Simulation summary

Ba₃SeO₆ (R-3, no. 148), neutral oxygen monovacancy, 30-atom host supercell, chemical potentials taken from the elemental phases
functional: AM05
remark: doubtful: it includes the strain energy of another functional's geometry
formation energy: 2.4 eV

Hf₆TiN₇ (R-3, no. 148), neutral hydrogen interstitial, 28-atom host supercell, chemical potentials taken from the elemental phases
functional: r²SCAN+SOC
remark: doubtful: it includes the strain energy of another functional's geometry
formation energy: 1.5 eV

AgInSe₂ (R-3m, no. 166), lead-on-silver substitution, 1/7 substitution
functional: optB88-vdW
remark: doubtful: it includes the strain energy of another functional's geometry
substitutional energy: -1.0 eV

Sc₂TiMnSi₂(0 0 1) (P-4m2, no. 115), slab thickness = 7.0 Å
functional: DFT (LDA)
electronic density of states near the Fermi level (within about 0.2 eV): 0.853 states/eV per atom
spin polarisation near the Fermi level: 18.29 %
highest spin moment of any atom: 2.059 μB

Ba4SrPbCa2Se6S2 (P1)
functional: r²SCAN+rVV10
remark: doubtful: it includes the strain energy of another functional's geometry
formation energy referenced to the P1 phases of Ba₂SrCaSe₃S and Ba₂PbCaSe₃S: 0.717 meV atom⁻¹

Sn₂GeSe₆ (C2/m, no. 12), 2D form, N = 2 layers
functional: r²SCAN+D3(BJ)
ionization energy: 6.1 eV

La₄Ni₃Sb₈ (P-4m2, no. 115)
functional: HSEsol
electronic density of states near the Fermi level (within about 0.4 eV): 0.449 states/eV per atom

ScCuOS (R-3m)
functional: DFT (LDA)
computed E_gap: 1.1 eV

Mg₄La₂PtAg(0 1 0) (Amm2, no. 38), slab thickness = 4.4 Å
functional: hybrid DFT (HSE06)
electronic density of states near the Fermi level (within about 0.2 eV): 0.620 states/eV per atom

CoPt₂Cu (P4/mmm, no. 123)
functional: PET-OMat-S (machine-learned potential)
mean atomic volume: 14 Å3/atom

SrMg2SnSi (I4mm), (100) surface, 4.6 Å film
functional: PET-MAD-S 1.6 (machine-learned potential)
surface energy σ: 0.9 J m-2

Er₂RuAu₃Sn₂ (P-4m2, no. 115)
functional: DFT (PBEsol)
electronic density of states near the Fermi level (within about 0.4 eV): 1.701 states/eV per atom
spin polarisation near the Fermi level: -66.86 %
highest spin moment of any atom: 2.561 μB

RbFeSe₂ (C2/c, no. 15), neutral rubidium monovacancy, 32-atom host supercell, chemical potentials taken from the elemental phases
functional: DFT (LDA)
remark: doubtful: it includes the strain energy of another functional's geometry
formation energy: 3.1 eV

InAl₂N₃(0 1 0) (Imm2, no. 44), slab thickness = 14.6 Å
functional: DFT (r2SCAN)
surface energy σ: 2.4 J m-2

CuTi₂Te₄ (I4₁/amd, no. 141), chromium-on-copper substitution, 1/4 substitution
functional: hybrid DFT (HSE06)
electronic density of states near the Fermi level (within about 0.4 eV): 0.328 states/eV per atom
spin polarisation near the Fermi level: 66.77 %
net magnetic moment of the simulation cell (spin only): 9.474 μB
highest spin moment of any atom: 3.856 μB

SrCaNiZn (R3m, no. 160)
functional: AM05
mean atomic volume: 27 Å3/atom

CaPd2In7 (I4/mmm), neutral Ca-on-Pd antisite, 30-atom cell
functional: vdW-DF-cx
electronic density of states near the Fermi level (within about 0.4 eV): 0.392 states/eV per atom

Zr₃TiN (C2/m, no. 12)
functional: DFT (r2SCAN)
heat of formation: -0.8 eV atom⁻¹

La₂Ru₃CoGa₄ (C222, no. 21), iridium-on-ruthenium substitution (site 2 of 3), 1/9 substitution
functional: MACE-MPA-0 (machine-learned potential)
substitutional energy: -0.8 eV

Nb₂Mn₃Ge (P6₃/mmc, no. 194)
functional: DFT (r2SCAN)
net magnetic moment μ: 0.7 μB per atom

NaCuZr2F11 (P-1), neutral F vacancy (site 5 of 6), 30-atom cell
functional: r²SCAN0
computed energy of the lowest unoccupied state relative to the highest occupied state: 0.681 eV
net magnetic moment of the simulation cell (spin only): 1 μB
highest spin moment of any atom: 0.490 μB

PdAu₅Cu₄ (Cmmm, no. 65)
functional: DFT (r2SCAN)
ρ: 15.02 g/cc
average nearest-neighbour interatomic distance: 2.663 Å
Au–neighbour distance averaged over the 12 closest atoms: 2.811 Å
Pd–neighbour distance averaged over the 12 closest atoms: 2.713 Å

TiBiSe₂(11-20) (P-6m2, no. 187), slab thickness = 5.2 Å
functional: DFT (r2SCAN)
electronic density of states near the Fermi level (within about 0.2 eV): 0.201 states/eV per atom
highest spin moment of any atom: 0.263 μB

GaNbO4 (P2/c), (001) surface, 4.9 Å film
functional: DFT (r2SCAN)
computed E_gap: 3.1 eV